Simulation summary

DFT (r2SCAN) run on AlCuRhSc [F4̄3m] finished: shortest Rh–Al bond length = 2.68 Å, shortest Sc–Cu bond length = 2.68 Å, shortest Sc–Rh bond length = 2.68 Å
DFT (r2SCAN) run on Fe3IrP8 [P2/m] finished: shortest Fe–P bond length = 2.19 Å, P–P nearest-neighbor distance = 2.22 Å, shortest Ir–P bond length = 2.38 Å